Simulation summary

According to r2SCAN + T-matrix and Boltzmann transport, Ce at the Al position in w-aluminum nitride (uncharged, spin moment 1 μ_B per defect, 1e20 defects per cm³) (remark: this method missed its lab check; leaves out scattering by the defect's spin or reorientation) has an average mass-only phonon-defect scattering rate at 2 THz of 3.1 ns⁻¹, an average mass-only phonon-defect scattering rate at 3 THz of 33 ns⁻¹, an average mass-only phonon-defect scattering rate at 4 THz of 340 ns⁻¹, an average mass-only phonon-defect scattering rate at 6 THz of 120 ns⁻¹, an average mass-only phonon-defect scattering rate at 8 THz of 58 ns⁻¹ and an average mass-only phonon-defect scattering rate at 12 THz of 72 ns⁻¹.

At the PBEsol (partly with r2SCAN force constants) + T-matrix and Boltzmann transport level, Mg on C's site in 3C-SiC (F-43m) (neutral, Mg relaxed off the site, like an interstitial beside a vacancy, 1e20 defects/cm³) (remark: the same calculation in r2SCAN missed its lab check; from a small supercell, whose images affect the defect strongly) shows an average mass-only phonon-defect scattering rate at 2 THz of 0.015 ns⁻¹, an average mass-only phonon-defect scattering rate at 3 THz of 0.082 ns⁻¹, an average mass-only phonon-defect scattering rate at 4 THz of 0.29 ns⁻¹, an average mass-only phonon-defect scattering rate at 6 THz of 2.2 ns⁻¹, an average mass-only phonon-defect scattering rate at 8 THz of 11 ns⁻¹ and an average mass-only phonon-defect scattering rate at 12 THz of 6.4 ns⁻¹.

At the r2SCAN + T-matrix and Boltzmann transport level, Na at the In position in indium gallium zinc oxide (ZnInGaO4) (R3m) (ordered approximant, 1×10²⁶ neutral defects/m³) (remark: this method missed its lab check; the real, disordered material conducts heat much less well) shows an average mass-only phonon-defect scattering rate at 0.5 THz of 0.0099 ns⁻¹, an average mass-only phonon-defect scattering rate at 1 THz of 0.15 ns⁻¹, an average mass-only phonon-defect scattering rate at 1.5 THz of 0.72 ns⁻¹, an average mass-only phonon-defect scattering rate at 2 THz of 1.4 ns⁻¹, an average mass-only phonon-defect scattering rate at 3 THz of 12 ns⁻¹ and an average mass-only phonon-defect scattering rate at 4 THz of 26 ns⁻¹.

According to PBEsol (partly with r2SCAN force constants) + T-matrix and Boltzmann transport, H at the Sb position in zinc-blende aluminum antimonide (neutral, off-site H, vacancy–interstitial-like, defect concentration 1×10²⁰ cm⁻³) (remark: the same calculation in r2SCAN missed its lab check; rough, as an atom is too loosely held to be harmonic) has an average mass-only phonon-defect scattering rate at 0.5 THz of 0.075 ns⁻¹, an average mass-only phonon-defect scattering rate at 1 THz of 1.2 ns⁻¹, an average mass-only phonon-defect scattering rate at 1.5 THz of 8.9 ns⁻¹, an average mass-only phonon-defect scattering rate at 2 THz of 34 ns⁻¹ and an average mass-only phonon-defect scattering rate at 3 THz of 160 ns⁻¹.

According to HSE06 (partly with r2SCAN force constants) + T-matrix and Boltzmann transport, Ir on Si's site in beta-Si3N4 (P63/m) (charge +1, no free-carrier scattering, 1e20 defects/cm³) (remark: the same calculation in r2SCAN missed its lab check on dopants that give free carriers; this method makes the pure crystal's conductivity far too high) has an average mass-only phonon-defect scattering rate at 2 THz of 7.4 ns⁻¹, an average mass-only phonon-defect scattering rate at 3 THz of 110 ns⁻¹, an average mass-only phonon-defect scattering rate at 4 THz of 430 ns⁻¹, an average mass-only phonon-defect scattering rate at 6 THz of 140 ns⁻¹, an average mass-only phonon-defect scattering rate at 8 THz of 83 ns⁻¹ and an average mass-only phonon-defect scattering rate at 12 THz of 72 ns⁻¹.

According to PBEsol (partly with r2SCAN force constants) + T-matrix and Boltzmann transport, Mo at the In position in bixbyite indium(III) oxide (In site with C2 point symmetry, q = +2, N_unpaired = 1, no scattering by free carriers, 1×10²⁰ defects per cm³) (remark: the same calculation in r2SCAN missed its lab check on dopants that give free carriers; leaves out scattering by the defect's spin or reorientation; the force constants are rough; sensitive to a small gap between the defect's levels) has an average mass-only phonon-defect scattering rate at 0.5 THz of 0.00046 ns⁻¹, an average mass-only phonon-defect scattering rate at 1 THz of 0.0074 ns⁻¹, an average mass-only phonon-defect scattering rate at 1.5 THz of 0.039 ns⁻¹, an average mass-only phonon-defect scattering rate at 2 THz of 0.14 ns⁻¹, an average mass-only phonon-defect scattering rate at 3 THz of 0.98 ns⁻¹ and an average mass-only phonon-defect scattering rate at 4 THz of 3.3 ns⁻¹.

According to r2SCAN + T-matrix and Boltzmann transport, B at the As position in B3 aluminum arsenide (neutral defect with 2 unpaired electrons, concentration 1 × 10²⁰ cm⁻³) (remark: this method missed its lab check; leaves out scattering by the defect's spin or reorientation; rough, as its electronic state depends on the k-points; sensitive to a small gap between the defect's levels) has an average mass-only phonon-defect scattering rate at 0.5 THz of 0.011 ns⁻¹, an average mass-only phonon-defect scattering rate at 1 THz of 0.18 ns⁻¹, an average mass-only phonon-defect scattering rate at 1.5 THz of 0.92 ns⁻¹, an average mass-only phonon-defect scattering rate at 2 THz of 3.1 ns⁻¹, an average mass-only phonon-defect scattering rate at 3 THz of 20 ns⁻¹ and an average mass-only phonon-defect scattering rate at 4 THz of 63 ns⁻¹.